Simulation summary

| Crystal | Space group | System | Method | Result |
|---|---|---|---|---|
| ZrSnS4 | P2/m | - | rev-vdW-DF2 | mean atomic volume 22.9 A^3/atom |
| (0001) hexagonal Cu3Sn surface | #194 | 6.4 Å thick | r2SCAN | surface energy 1.07 J m⁻² |